First-principles data

## Cd6ZnSTe6 (Cm, monoclinic), under biaxial strain of +1% in the (100) plane, other dimensions fixed
PBEsol results
mean electron mass: 0.06 electron masses

## ordered BeI1.25Br0.75 (P1, triclinic), (001) biaxial strain, ε = -1%
r2SCAN+D3(BJ) results
lattice constant a: 6.852 Å
lattice constant b: 6.875 Å
lattice constant c: 8.395 Å
density: 3.982 g/cm³
mean distance to the nearest neighbour: 2.285 Å
shortest distance from Br to its first shell of neighbours: 2.191 Å

## RuBiCl (P3m1), on the lattice of NbBiCl
rev-vdW-DF2 results
net moment: 0.65 μB per atom

## NiAuIn2 (P2/m), +0.75% biaxial strain in the (100) plane
PBEsol results
lattice constant a: 5.524 Å
lattice constant b: 4.512 Å
lattice constant c: 9.372 Å
density: 10.35 g/cm³
mean distance to the nearest neighbour: 2.665 Å
shortest distance from In to its first shell of neighbours: 2.632 Å